DFT results

compound  system  theory  remark  minimum H(molecule)–C(inhibitor) distance [angstrom]  z(Ru, precursor) − z(top heavy atom, undisturbed layer) [angstrom]  total Bader charge of the adsorbed molecule [e]
disordered RuO₂ layer on Ru(0001), with 3.8 OH per nm² (a model of ruthenium's native oxide)  tricarbonyl(trimethylenemethane)ruthenium adsorbed on a full inhibitor layer of (dimethylamino)trimethylsilane (bound by SiMe3(NMe2) + H* → SiC3H9* + C2H7N; 2.5 per nm²), 1.57 nm² supercell  r2SCAN+rVV10  one patch of a glass that a learned potential made  2.58  2.1  -0.02